Computed values

YRhCuGe2 (space group I-4m2) by r2SCAN meta-GGA → interband ε2 (0.5 eV) 51, interband ε2 (0.75 eV) 40, interband ε2 (1 eV) 33, interband ε2 (1.25 eV) 17, interband ε2 (1.5 eV) 11, interband ε2 (2 eV) 9.5
Ru₂PdAl₃ (space group P4/mmm, tetragonal) by r2SCAN meta-GGA → interband ε2 (3 eV) 11, interband ε2 (5 eV) 5.6
AgMn₄S₈ (space group F4̄3m, cubic) by r2SCAN meta-GGA → interband ε2 (3 eV) 12, interband ε2 (5 eV) 5.9
FeCoP₂ (space group P2₁/m, monoclinic) by r2SCAN meta-GGA → interband ε2 (3 eV) 11, interband ε2 (5 eV) 14